DFT results

HISS predicts that Sc3AgAl2 [P4/mmm, No. 123] (remark: doubtful: it relaxed to a cell whose proportions differ from the given one's by over 8%) has a lowest q = 0 optical phonon frequency ν_opt (minus sign if imaginary) of 99.25 cm-1.
GGA-PBEsol gives In2B2NSb3 [P3m1, No. 156] a lowest q = 0 optical phonon frequency ν_opt (minus sign if imaginary) of 26.92 cm-1.
GGA-PBEsol predicts that Hf2V3Co [R-3m, No. 166] (+2% [11-20] uniaxial strain) has a lowest q = 0 optical phonon frequency ν_opt (minus sign if imaginary) of 104.5 cm-1.
MACE-MPA-0 (machine-learned potential) gives Y2RuNiZn [Imm2] (-2% biaxial strain in the (001) plane) a lowest q = 0 optical phonon frequency ν_opt (minus sign if imaginary) of 92.85 cm-1.